Q: What does r2SCAN+SOC give for MoPd2 (I4/mmm)?
A: The density of states within about 0.4 eV of the Fermi energy is 0.715 states/eV per atom.